crystal, space group, system, theory, remark, result
SnOS, P213, +3% uniaxial strain along [110], r2SCAN meta-GGA, doubtful: it includes the strain energy of another functional's geometry, E_strained − E_unstrained 4.070 meV/atom
Zn2SeTe, "P3m1, no. 156", +3% axial strain in the [0001] direction, SevenNet-l3i5 (machine-learned potential), -, E_strained − E_unstrained 5.901 meV/atom; uniaxial stress σ (positive in tension) 2.353 GPa